DFT results

hexagonal Hf3Fe3Ga2Ge (P-62m, no. 189)
functional: r²SCAN
shear modulus: 79 GPa
Young's modulus: 198 GPa

HgSbSe (R-3m)
functional: r²SCAN+D4
shear modulus: 6 GPa
Young's modulus: 16 GPa

rhombohedral HgSnBi2 (R-3m, no. 166)
functional: r²SCAN+rVV10
shear modulus: 18 GPa
Young's modulus: 48 GPa

trigonal LaF3 (P-3m1, no. 164)
functional: r²SCAN
shear modulus: 29 GPa
Young's modulus: 75 GPa
expt.: LaF3 (P-3c1): shear modulus = 46 GPa, Young's modulus = 120 GPa

Ag2ScAlO4 (P2/m)
functional: r²SCAN
shear modulus: 49 GPa
Young's modulus: 134 GPa

cubic TeO3 (Im-3, no. 204)
functional: r²SCAN
shear modulus: 113 GPa
Young's modulus: 264 GPa

trigonal FePdSb2 (P-3m1, no. 164)
functional: r²SCAN+rVV10
shear modulus: 37 GPa
Young's modulus: 99 GPa

monoclinic Li3CoH6 (C2/m, no. 12)
functional: r²SCAN
shear modulus: 32 GPa
Young's modulus: 80 GPa

trigonal Hf2TaC2N (P-3m1, no. 164)
functional: r²SCAN
shear modulus: 206 GPa
Young's modulus: 498 GPa

cubic MnNiGe (F-43m, no. 216)
functional: r²SCAN
shear modulus: 49 GPa
Young's modulus: 130 GPa

monoclinic MgB2O4 (C2/c, no. 15)
functional: r²SCAN
shear modulus: 66 GPa
Young's modulus: 151 GPa

3R-LaCuO2
functional: r²SCAN+U+rVV10
shear modulus: 26.2 GPa
Young's modulus: 72.9 GPa

triclinic GdAl22O34 (P-1, no. 2)
functional: r²SCAN
shear modulus: 74 GPa
Young's modulus: 193 GPa

tetragonal Co4Ni4Pd (I4/mmm, no. 139)
functional: r²SCAN
shear modulus: 97 GPa
Young's modulus: 252 GPa

cubic HfTiMn4 (F-43m, no. 216)
functional: GGA-PBEsol
shear modulus: 63 GPa
Young's modulus: 173 GPa

tetragonal LiCuAl2Te4 (I-4, no. 82)
functional: r²SCAN+rVV10
shear modulus: 20 GPa
Young's modulus: 52 GPa